Simulation summary

GGA-PBEsol run on Ti₂CSn MAX phase finished: cell volume per atom = 15 Å3/atom
GGA-PBEsol run on Ca₂TiCrO₆ in P4/mmm finished: formation energy from the elements = -2.8 eV/atom